Computed values

r2SCAN gives an O atom (bonded to 2 In, 1 Ga and 1 Zn; 2.46 Å from the defect) at an O vacancy holding one H (charge -1; as H on metal; the missing O was bonded to 3 In and 1 Ga; nearest metals Ga at 2.0 Å, Ga at 2.2 Å, In at 2.3 Å, In at 2.3 Å and In at 2.9 Å) in amorphous InGaZnO4 (remark: such values missed their lab check; a learned potential made the glass; metals trap two of the electrons, and in HSE06 such forms are almost never as stable as charge +1; includes a lasting rearrangement of the glass) a quadrupole coupling C_Q of ¹⁷O of -2.58 MHz and a field-gradient asymmetry η of 0.67.